[DD-RSH-CAM] wurtzite CdSe, arsenic substituting for cadmium (As_{Cd}): dNN(As–Se) at q = +3 = 2.35 Å, As displacement from the ideal lattice site, charge state +3 = 0.01 Å, dNN(As–Se) at q = +2 = 2.47 Å, As displacement from the ideal lattice site, charge state +2 = 0.01 Å, dNN(As–Se) at q = +1 = 2.56 Å, As displacement from the ideal lattice site, charge state +1 = 0.03 Å